interstitial H at the coincidence interface of Al3Sc(111) with two sheets of graphene, solute coverage of one atom per 0.87 nm², surface unit cells matched 3:16, relative rotation 30°, 1.8% and 1.8% strain on graphene / RPBE+D4 (remark: the same calculation in r2SCAN missed its lab check; an idealized interface, with no sites tried inside the graphene) / Rice-Wang strengthening potency per solute atom for solute remaining on graphene after fracture (negative for an embrittler) 1.98 eV
As substituting for Si at the (112)[1-10] symmetric tilt grain boundary in C11b MoSi2, one solute atom per 0.82 nm² / RPBE (remark: not checked against measurements) / Rice-Wang embrittlement energy per solute atom, signed negative for embrittlers and positive for cohesion enhancers, solute at its lowest-energy site on either fracture surface -1.15 eV
Sb substituted for Si at the Σ3 (111)[1-10] STGB in cubic fluorite-type NiSi2, solute coverage of one atom per 0.88 nm² / r2SCAN (remark: not checked against measurements) / Rice-Wang embrittlement energy per solute atom, signed negative for embrittlers and positive for cohesion enhancers, solute at its lowest-energy site on either fracture surface -0.63 eV / ΔW_sep (solute at its lowest-energy fracture-surface site) -0.11 J/m^2 / fracture-surface segregation energy, lowest over the sites of both surfaces, relative to substitutional solute in bulk NiSi2 (negative = attractive) -2.53 eV
Ru at the coincidence interface of Cu(111) with bcc Ta(110), one solute atom per 0.78 nm², matched at 14:10 surface cells, rotated by 10.2°, Ta strained by 3.1% and -2.7% / PBEsol (remark: the same calculation in r2SCAN missed its lab check; an idealized interface, with no sites tried inside the Ta; the conductor would break within itself first) / Rice-Wang embrittlement energy per solute atom, signed negative for embrittlers and positive for cohesion enhancers, solute ending up on the Ta fracture surface 0.24 eV
Al at the fcc Cu Σ9 (221)[1-10] symmetric tilt GB, solute coverage of one atom per 0.77 nm² / PBEsol (remark: only its sign in r2SCAN was checked against measurements) / Rice-Wang embrittlement energy per solute atom, signed negative for embrittlers and positive for cohesion enhancers, solute at its lowest-energy site on either fracture surface -0.12 eV
Sc-site S at the commensurate Al3Sc(111)/TaN(0001) heterointerface, with TaN in the WC structure type and Ta-terminated, one impurity atom per 0.87 nm², near-coincidence match of 1:4 surface cells, in-plane rotation 0°, misfit accommodated by straining TaN -1.6% and -1.6% / RPBE (remark: the same calculation in r2SCAN missed its lab check; an idealized interface, with no sites tried inside the TaN; the conductor would break within itself first) / Rice-Wang change in work of separation per solute atom, solute on the Al3Sc fracture surface (negative if embrittling) -0.54 eV
interstitial H at the coincidence interface of Si-terminated CoSi2(111) with two sheets of graphene, one solute atom per 1.10 nm², matched at 3:7 surface cells, rotated by 10.9°, graphene strained by 0.1% and 0.1% / r2SCAN+rVV10 (remark: the same calculation in r2SCAN missed its lab check; an idealized interface, with no sites tried inside the graphene) / Rice-Wang change in work of separation per solute atom, solute on the CoSi2 fracture surface (negative if embrittling) 0.01 eV / ΔW_sep/A, solute on the CoSi2 fracture surface 0.00 J/m^2
Th at the Ir(111)/3C-SiC(111) coincidence interface with Si-terminated SiC, one impurity atom per 0.77 nm², near-coincidence match of 4:3 surface cells, in-plane rotation 30°, misfit accommodated by straining SiC 1.9% and 1.9% / r2SCAN (remark: this method missed its lab check; an idealized interface, with no sites tried inside the SiC; the conductor would break within itself first) / Rice-Wang embrittlement energy per solute atom, signed negative for embrittlers and positive for cohesion enhancers, solute ending up on the Ir fracture surface -2.61 eV / ΔW_sep (solute on the Ir fracture surface) -0.54 J/m^2
Mg at the Ru(0001)/β-Si3N4(0001) coincidence interface, one impurity atom per 1.58 nm², near-coincidence match of 25:3 surface cells, in-plane rotation 30°, misfit accommodated by straining Si3N4 2.6% and 2.6% / r2SCAN (remark: this method missed its lab check; an idealized interface, with no sites tried inside the Si3N4; includes a transfer of charge that parted faces wouldn't have) / Rice-Wang change in work of separation per solute atom, solute on the Si3N4 fracture surface (negative if embrittling) 0.10 eV / ΔW_sep/A, solute on the Si3N4 fracture surface 0.01 J/m^2
sulfur solute at the Σ3[1-10](111) symmetrical tilt grain boundary in body-centered cubic molybdenum, solute coverage of one atom per 0.69 nm² / r2SCAN (remark: only its sign was checked against measurements) / Rice-Wang embrittlement energy per solute atom, signed negative for embrittlers and positive for cohesion enhancers, solute at its lowest-energy site on either fracture surface -2.03 eV / ΔW_sep (solute at its lowest-energy fracture-surface site) -0.47 J/m^2
Ag in hcp Ru at the symmetric tilt grain boundary with boundary plane (10-12) and rotation axis [1-210], solute coverage of one atom per 0.69 nm² / r2SCAN (remark: only its sign was checked against measurements) / ΔW_sep per solute atom (Rice-Wang), as-cleaved solute site, negative for embrittlement -0.41 eV / Δ(2γ_int), solute left at its as-cleaved site -0.10 J/m^2
Cl substituting for Ru at the Σ7 (321)[-111] symmetric tilt grain boundary in CsCl-type RuAl, one solute atom per 1.00 nm² / PBEsol (remark: not checked against measurements) / ΔW_sep per solute atom (Rice-Wang), as-cleaved solute site, negative for embrittlement -2.71 eV
interstitial F at the coincidence interface of tetragonal WSi2(110) with N-terminated TiN(111), one impurity atom per 0.71 nm², near-coincidence match of 4:9 surface cells, in-plane rotation 0.2°, misfit accommodated by straining TiN 1.2% and 0.4% / r2SCAN (remark: this method missed its lab check; an idealized interface, with no sites tried inside the TiN) / Rice-Wang change in work of separation per solute atom, solute on the TiN fracture surface (negative if embrittling) -0.84 eV / ΔW_sep/A, solute on the TiN fracture surface -0.19 J/m^2
Cl substituting for Co at the Σ5 (310)[001] symmetric tilt grain boundary in fluorite CoSi2, one solute atom per 0.89 nm² / RPBE (remark: not checked against measurements; the host has moments that may be an artifact; the fracture surfaces are metastable) / ΔW_sep per solute atom (Rice-Wang), as-cleaved solute site, negative for embrittlement -4.58 eV
Co at the Σ11 (113)[1-10] symmetric tilt grain boundary in fcc Ir, one solute atom per 0.86 nm² / RPBE (remark: only its sign in r2SCAN was checked against measurements) / Rice-Wang embrittlement energy per solute atom, signed negative for embrittlers and positive for cohesion enhancers, solute at its lowest-energy site on either fracture surface -0.08 eV
hydrogen at the coincidence-lattice interface between the (110) face of Mo and the (001) face of TiN, one impurity atom per 0.84 nm², near-coincidence match of 12:10 surface cells, in-plane rotation 26.2°, misfit accommodated by straining TiN -1.9% and -4.1% / RPBE (remark: the same calculation in r2SCAN missed its lab check; an idealized interface, with no sites tried inside the TiN; the fracture surfaces are metastable) / Rice-Wang embrittlement energy per solute atom, signed negative for embrittlers and positive for cohesion enhancers, solute ending up on the Mo fracture surface -0.62 eV
Ti at the Rh(111)/3C-SiC(111) coincidence interface with Si-terminated SiC, one impurity atom per 0.75 nm², near-coincidence match of 4:3 surface cells, in-plane rotation 30°, misfit accommodated by straining SiC 0.7% and 0.7% / r2SCAN (remark: this method missed its lab check; an idealized interface, with no sites tried inside the SiC; the conductor would break within itself first; includes a transfer of charge that parted faces wouldn't have) / Rice-Wang change in work of separation per solute atom, solute on the SiC fracture surface (negative if embrittling) 2.47 eV / ΔW_sep/A, solute on the SiC fracture surface 0.53 J/m^2
interstitial H at the coincidence interface of tetragonal MoSi2(110) with N-terminated TiN(111), one impurity atom per 0.71 nm², near-coincidence match of 4:9 surface cells, in-plane rotation 0.1°, misfit accommodated by straining TiN 0.9% and 0.6% / PBEsol (remark: the same calculation in r2SCAN missed its lab check; an idealized interface, with no sites tried inside the TiN; the fracture surfaces are metastable) / Rice-Wang change in work of separation per solute atom, solute on the TiN fracture surface (negative if embrittling) -1.19 eV
interfacial Mn at coincident Cu(111)/Ti(0001), 1 solute per 0.66 nm², 4:3 surface unit cell match, twist angle 30°, Ti strain -0.6% and -0.6% / PBEsol (remark: the same calculation in r2SCAN missed its lab check; an idealized interface, with no sites tried inside the Ti; the conductor would break within itself first) / Rice-Wang embrittlement energy per solute atom, signed negative for embrittlers and positive for cohesion enhancers, solute ending up on the Ti fracture surface 0.67 eV
B at the Σ9 (114)[1-10] symmetric tilt grain boundary in bcc W, one solute atom per 0.85 nm² / r2SCAN (remark: only its sign was checked against measurements) / Rice-Wang embrittlement energy per solute atom, signed negative for embrittlers and positive for cohesion enhancers, solute at its lowest-energy site on either fracture surface 0.38 eV / ΔW_sep (solute at its lowest-energy fracture-surface site) 0.07 J/m^2
H in fcc Al at the Σ = 11 symmetric tilt boundary, GB plane (113), rotation axis [1-10], solute coverage of one atom per 0.93 nm² / PBEsol (remark: only its sign in r2SCAN was checked against measurements) / ΔW_sep per solute atom (Rice-Wang), as-cleaved solute site, negative for embrittlement -0.40 eV
Al at the Ir(111)/TaN(0001) coincidence interface with Ta-terminated WC-type TaN, one impurity atom per 1.02 nm², near-coincidence match of 16:13 surface cells, in-plane rotation 13.9°, misfit accommodated by straining TaN 2.7% and 2.7% / RPBE (remark: the same calculation in r2SCAN missed its lab check; an idealized interface, with no sites tried inside the TaN; the conductor would break within itself first) / Rice-Wang embrittlement energy per solute atom, signed negative for embrittlers and positive for cohesion enhancers, solute ending up on the Ir fracture surface -0.34 eV
interstitial F atom at the coincidence interface formed by the Al3Sc(111) and Ti(0001) surfaces, 1 solute per 0.87 nm², 1:4 surface unit cell match, twist angle 0°, Ti strain -1.6% and -1.6% / PBEsol (remark: the same calculation in r2SCAN missed its lab check; an idealized interface, with no sites tried inside the Ti; the conductor would break within itself first) / Rice-Wang embrittlement energy per solute atom, signed negative for embrittlers and positive for cohesion enhancers, solute ending up on the Ti fracture surface -2.23 eV
interfacial Ru at coincident Cu(111)/3C-SiC(-1-1-1) (C-terminated), one impurity atom per 0.72 nm², near-coincidence match of 13:9 surface cells, in-plane rotation 13.9°, misfit accommodated by straining SiC -1.4% and -1.4% / r2SCAN (remark: this method missed its lab check; an idealized interface, with no sites tried inside the SiC) / Rice-Wang embrittlement energy per solute atom, signed negative for embrittlers and positive for cohesion enhancers, solute ending up on the Cu fracture surface 0.29 eV / ΔW_sep (solute on the Cu fracture surface) 0.06 J/m^2
Ta on the Al site at the (101)[010] symmetric tilt grain boundary in θ-CuAl2, solute coverage of one atom per 0.92 nm² / RPBE (remark: not checked against measurements; a lower structure of the clean boundary exists) / Rice-Wang embrittlement energy per solute atom, signed negative for embrittlers and positive for cohesion enhancers, solute at its lowest-energy site on either fracture surface 0.27 eV
Si at the Mo(110)/α-quartz SiO2(0001) coincidence interface with O-terminated SiO2, one impurity atom per 1.19 nm², near-coincidence match of 17:6 surface cells, in-plane rotation 4.7°, misfit accommodated by straining SiO2 -0.9% and -4.3% / PBEsol (remark: the same calculation in r2SCAN missed its lab check; an idealized interface, with no sites tried inside the SiO2; the partner has distorted; the conductor would break within itself first; the fracture surfaces are metastable; the bare oxygen-rich face may have a lower form) / Rice-Wang embrittlement energy per solute atom, signed negative for embrittlers and positive for cohesion enhancers, solute ending up on the Mo fracture surface -0.63 eV
Cu at the fcc Rh Σ9 (221)[1-10] symmetric tilt GB, solute coverage of one atom per 0.87 nm² / RPBE (remark: only its sign in r2SCAN was checked against measurements) / Rice-Wang embrittlement energy per solute atom, signed negative for embrittlers and positive for cohesion enhancers, solute at its lowest-energy site on either fracture surface -0.48 eV
interfacial Ni in the Cu(111)/Si3N4(0001) coincidence interface (beta polymorph of Si3N4), one impurity atom per 0.50 nm², near-coincidence match of 9:1 surface cells, in-plane rotation 0°, misfit accommodated by straining Si3N4 -0.3% and -0.3% / r2SCAN (remark: this method missed its lab check; an idealized interface, with no sites tried inside the Si3N4; the conductor would break within itself first; the fracture surfaces are metastable; includes a transfer of charge that parted faces wouldn't have) / Rice-Wang change in work of separation per solute atom, solute on the Si3N4 fracture surface (negative if embrittling) 0.52 eV / ΔW_sep/A, solute on the Si3N4 fracture surface 0.17 J/m^2
Σ5 (310)[001] symmetric tilt coincidence-site-lattice boundary in CsCl-type NiAl with Cl occupying the Ni site, solute coverage of one atom per 0.78 nm² / RPBE (remark: not checked against measurements) / Rice-Wang embrittlement energy per solute atom, signed negative for embrittlers and positive for cohesion enhancers, solute at its lowest-energy site on either fracture surface -3.85 eV
S substituting for Co at the coincidence interface of Si-terminated CoSi2(111) with Ta-terminated WC-type TaN(0001), one impurity atom per 0.86 nm², near-coincidence match of 7:12 surface cells, in-plane rotation 10.9°, misfit accommodated by straining TaN -2.2% and -2.2% / r2SCAN (remark: this method missed its lab check; an idealized interface, with no sites tried inside the TaN; the conductor would break within itself first) / Rice-Wang change in work of separation per solute atom, solute on the TaN fracture surface (negative if embrittling) -4.27 eV / ΔW_sep/A, solute on the TaN fracture surface -0.80 J/m^2
interfacial Cu in the Ru(0001)/Ti-TiN(111) coincidence interface (Ti-terminated TiN), one impurity atom per 1.01 nm², near-coincidence match of 16:13 surface cells, in-plane rotation 13.9°, misfit accommodated by straining TiN 0.3% and 0.3% / RPBE (remark: the same calculation in r2SCAN missed its lab check; an idealized interface, with no sites tried inside the TiN; the conductor would break within itself first) / Rice-Wang embrittlement energy per solute atom, signed negative for embrittlers and positive for cohesion enhancers, solute ending up on the Ru fracture surface -0.26 eV
O in an interstitial site at the commensurate RuAl(110)/TaN(0001) interface, TaN in the WC-type structure with Ta termination, one impurity atom per 1.51 nm², near-coincidence match of 6:10 surface cells, in-plane rotation 24.7°, misfit accommodated by straining TaN 1.6% and -0.5% / r2SCAN (remark: this method missed its lab check; an idealized interface, with no sites tried inside the TaN; its electronic state is unsure; the host has moments that may be an artifact; the conductor would break within itself first) / Rice-Wang change in work of separation per solute atom, solute on the TaN fracture surface (negative if embrittling) -3.04 eV / ΔW_sep/A, solute on the TaN fracture surface -0.32 J/m^2